Computed values

Formula	Symmetry	System	Functional	Remark	Result
a-Al$_2$O$_3$ slab with 7.2 surface OH per nm²	-	reaction [C4H12NSi]* + Mo(PhEt)2 → [C4H12NSi]Mo(PhEt)* + PhEt (Mo(PhEt)2 = bis(ethylbenzene)molybdenum) at a full inhibitor layer of bis(dimethylamino)dimethylsilane (bound by SiMe2(NMe2)2 + H* → SiC4H12N* + C2H7N; 1.8 per nm²), cell footprint 1.11 nm²	HSE06-D3(BJ)//r²SCAN+rVV10	not checked against measurements; from a constrained structure, not a true saddle; one patch of a glass that a learned potential made; the slab has a lower form	transition-state energy (relative to the separated reactants) 1.43 eV
a-InGaZnO (In:Ga:Zn = 2:1:1)	-	O atom (neighbours Zn at 2.03 Å (which has 4 O), Zn at 2.03 Å (4 O), In at 2.13 Å (6 O), In at 2.25 Å (6 O)), pristine, quenched model 4	r²SCAN	not checked against measurements; a learned potential made the glass	initial-state O 1s binding-energy shift (relative to its element's mean in the defect-free film) -0.22 eV
N$_2$(a) → 2 N(a) over Mo(321)	-	-	r²SCAN+rVV10//rev-vdW-DF2	not checked against measurements	reaction energy (each species adsorbed separately) -1.68 eV
zincblende Si$_{0.5}$Ge$_{0.5}$	-	vacant Ge site paired with a vacant Si site (VGe–VSi), an ordered alloy, charge -2, spin 1, about Cs symmetry, nucleus: Si with 3 Ge at 2.41 to 2.51 Å, 4.33 Å from the atom with the most spin, mean of 2 alike	DD-PBE0 on HSE06 geometries	the isotropic part lacks core polarization	isotropic ²⁹Si hyperfine coupling a -25.4 MHz; axial ²⁹Si hyperfine coupling b (A∥ = a + 2b) -1.96 MHz
m-HfO$_2$	-	Zr on the Hf site (ZrHf)	r²SCAN	-	Bader charge of the Zr atom (defect charge 0) 2.69 e; Bader charge of the Zr atom (defect charge -1) 2.41 e; Bader charge of the Zr atom (defect charge -2) 2.23 e
polar orthorhombic (Pca21) HfO2 with Y on 6.25% of the cation sites and compensating vacancies on 1.56% of the O sites, with the dopants filling adjacent cation planes in turn, normal to the polar phase's b axis	-	stress-free, Hf30Y2O63 cell, uniform polarization reversal with the polar and spacer layers swapping roles	r²SCAN	the same calculation in r2SCAN+rVV10 missed its lab check; another path to the same state is lower; real films switch at far lower fields	intrinsic coercive field from the path's steepest slope (forward) 16.1 MV/cm; intrinsic coercive field from the path's steepest slope (backward) 13.8 MV/cm
Cu	#225	biaxial tension, ε$_{xx}$ = ε$_{yy}$, σ$_{zz}$ = 0, z ⊥ (110)	r²SCAN	past the first instability in r2SCAN	strain energy (at 8% biaxial strain) 110.4 meV/atom; strain energy (at 10% biaxial strain) 164.6 meV/atom; strain energy (at 12% biaxial strain) 225.8 meV/atom; strain energy (at 14% biaxial strain) 292.9 meV/atom; strain energy (at 16% biaxial strain) 364.6 meV/atom; strain energy (at 18% biaxial strain) 439.7 meV/atom
SOCl2 adsorbed on bare Ru(0001)	-	coverage 0.99 per nm², reacted: split into SO (on Ru) and 2 × Cl (on Ru), 2 S-Cl bonds opened	r²SCAN+rVV10	-	net Bader charge on the adsorbate's original atoms -1.58 e; work function change on adsorption 0.06 eV
gaseous Mo(MeCp)(CO)(NO)	-	name: carbonyl(methylcyclopentadienyl)(nitrosyl)molybdenum	r²SCAN-D4//ωB97X-D3(BJ)	not checked against measurements	vertical electron affinity 1.18 eV; adiabatic electron affinity 1.49 eV; anion vertical detachment energy 1.96 eV
amorphous Si$_3$N$_4$ with surface densities of 4.3 NH$_2$ and 4.3 NH per nm²	-	reaction [C2H3O2]* + Ru(cymene)(chd) → [C2H3O2]Ru(cymene)* + chd (Ru(cymene)(chd) = (1,3-cyclohexadiene)(p-cymene)ruthenium) at a full inhibitor layer of acetic acid (bound by AcOH + NH2* → C2H3O2* + NH3; 4.3 per nm²), less one molecule per cell,, cell footprint 1.16 nm²	optB88-vdW//r²SCAN+rVV10	not checked against measurements; from a constrained structure, not a true saddle; its edge-sharing tetrahedra may be unusually reactive; one patch of a glass that a learned potential made; the slab has a lower form; the true top may be higher	transition-state energy (relative to the separated reactants) 1.80 eV; activation barrier (from the adsorbed state) 3.13 eV
an O vacancy with added H and OH near the interface of amorphous SiO2 on amorphous InGaZnO4 (model 2)	-	5.7 Å into the amorphous SiO2 from interface 1	HSE	one site in one model; a lower structure may be missing; not checked against measurements	binding energy (positive if bound) relative to a free H atom and a free OH radical (charge 0 before and after) 6.89 eV; binding energy (positive if bound) relative to a free H atom and a free OH radical (Fermi level at the VBM of amorphous InGaZnO4) 3.60 eV; binding energy (positive if bound) relative to a free H atom and a free OH radical (Fermi level at mid-gap of amorphous InGaZnO4) 6.23 eV; binding energy (positive if bound) relative to a free H atom and a free OH radical (Fermi level at the CBM of amorphous InGaZnO4) 6.89 eV
otherwise H-terminated Si(001)-2×1	-	band of the twist of SiH2 bonded to Ge and Si (mixed with the rock of SiH3 bonded to Si; wag of SiH2 bonded to Ge and Si; one mode per cell) at the reacting site after the step Si2H6(g) → Si2H5* + H* (at the two atoms of one dimer (bare Si and bare Ge)), cell covering 2.4 square nanometres	r²SCAN+rVV10	not checked against measurements; this method's intensities are noisy on Si and Ge, and weak ones by twofold or more; the product may have lower forms	infrared intensity (per cell, field normal to the surface) 4.0 km/mol
SiMe3(NHSiMe3) adsorbed on amorphous InGaZnO4 with 6.9 OH per nm²	-	coverage 0.86 per nm², intact	r²SCAN+rVV10	not checked against measurements; one small patch, and a learned potential made the glass; the surface is metastable, as it has a lower form	adsorption energy (negative if bound) -1.34 eV
additional ruthenium atom in the amorphous TaN matrix	-	optimized from starting points in the largest free-volume pockets, avg. over sites	RPBE on r²SCAN geometries	not checked against measurements; a learned potential made the glass	solution energy (against bulk Ru) 0.89 eV
Ga-doped wurtzite Al$_{0.67}$Sc$_{0.33}$N with Ga on 33.3% of cation sites	-	zero stress, single Sc$_{16}$Al$_{16}$Ga$_{16}$N$_{48}$ SQS, homogeneous polarization switching via the nonpolar h-BN-like phase	r²SCAN	-	spontaneous polarization (half the charge switched along c) 115.0 μC/cm²
a-TiO$_2$ slab with 4.1 surface OH per nm²	-	reaction [C4H12NSi]* + Ru(tmm)(CO)3 → [C4H12NSi]Ru(tmm)(CO)2* + CO (Ru(tmm)(CO)3 = tricarbonyl(trimethylenemethane)ruthenium) at a full inhibitor layer of bis(dimethylamino)dimethylsilane (bound by SiMe2(NMe2)2 + H* → SiC4H12N* + C2H7N; 2.0 per nm²), less one molecule per cell,, cell footprint 1.46 nm²	r²SCAN+rVV10	not checked against measurements; one patch of a glass that a learned potential made	reaction energy (from the separated reactants to the adsorbed products) 0.95 eV; reaction energy (from the separated reactants to the separated products) 1.22 eV